Calculations on MoO2Cl2 adsorbed on a full inhibitor layer of trimethoxy(phenyl)silane (bound by SiPh(OMe)3 + H* → SiC8H11O2* + CH4O; 2.1 per nm²) on amorphous SiO2 with 4.1 OH per nm² (1.45 nm² cell) with optB88-vdW//r2SCAN+rVV10 (remark: not checked against measurements; one patch of a glass that a learned potential made; the slab has a lower form) yield an adsorption energy for molecular (undissociated) adsorption, negative if favourable of -0.66 eV.